At the r2SCAN+rVV10 with HSE06 band edges level, tetragonal MnF2(100)/hexagonal AlN(10-10) shows a valence offset (film less substrate) of -0.33 eV and a conduction offset (film less substrate) of -1.16 eV.